DFT results

the aqueous cleavage of the Ge-O bond of GeCl2(OH)-OGeH3 (a cluster model of GeO2) by acid hydrolysis with H3O⁺, 3 further explicit waters, etchant at 1 mol/L, associative path by ωB97M-V/SMD//B3LYP-D4 (remark: this method missed its lab check) -> Gibbs energy barrier at 25 °C (largest rise from the reactants or any minimum reached first) 57.9 kJ/mol, log10 of the Eyring rate per bond in s⁻¹ (25 °C, 1 mol/L of etchant) 2.7, log10 of the second-order Eyring rate constant per bond in L mol⁻¹ s⁻¹ (25 °C, dilute limit) 2.7
Si–O bond-breaking reaction of water with SiF3-OSiH3 (a cluster mimicking SiO2) promoted by H2PO4⁻(aq), 3 extra explicit H2O, [etchant] = 1 M, associative pathway by PBE0-D3(BJ)/SMD//B3LYP-D4 (remark: this method missed its lab check) -> Gibbs energy barrier at 25 °C (largest rise from the reactants or any minimum reached first, even off the path) 47.7 kJ/mol, log10 of the Eyring rate per bond in s⁻¹ (25 °C, 1 mol/L of etchant) 4.4